Calculated properties

AM05 run on LuNiIn2 in Cmcm, orthorhombic finished: calculated band gap = 0.00 eV
mBEEF run on SrHOI in P63mc (remark: doubtful: it includes the strain energy of another functional's geometry) finished: E_form = -2.06 eV atom⁻¹
DFT-PBEsol run on BaPdP in P6_3/mmc, hexagonal finished: lowest Γ-point phonon frequency excluding acoustic modes (imaginary reported as negative) = 64.74 cm-1
rVV10 run on BaSbSe2F in P2_1/c, monoclinic finished: calculated direct gap Eg,dir = 1.100 eV
SevenNet-0 (machine-learned potential) run on Co3Ga2Al in I4/mmm, I4/mmm order with 56% unlike pairs finished: energy difference ΔE with respect to the P4/mmm ordered configuration = 0.458 meV per atom
LDA (VWN) run on MnPd2In in Fm-3m, cubic, under biaxial strain of +1% in the (001) plane finished: calculated band gap = 0.00 eV
MVS run on SrNbSb2 in R-3m, rhombohedral finished: N(E) within ~0.2 eV of EF = 0.697 states/eV per atom, average band velocity magnitude at EF = 3.040 10⁵ m/s
DFT (r2SCAN) run on Pb2Mg2SSe3 in P4mm, at 6 GPa finished: calculated direct gap Eg,dir = 1.236 eV
r2SCAN+D3(BJ) run on COTe in R3m, rhombohedral finished: atomic volume = 27.5 Å3/atom
DFT (r2SCAN) run on Ca4TiN4 in P-1, triclinic, under uniaxial strain of -1% in the [001] direction finished: distance from titanium to the furthest atom in its first coordination sphere = 1.968 Å, average transverse strain = 0.334 %
rev-vdW-DF2 run on Ti3Se4Te2 in P-6m2, hexagonal finished: E_form = -0.86 eV atom⁻¹
hybrid DFT (HSE06) run on Hf2NbVO8F2 in Cm, monoclinic (remark: doubtful: two programs disagree under PBEsol) finished: E_form = -3.22 eV atom⁻¹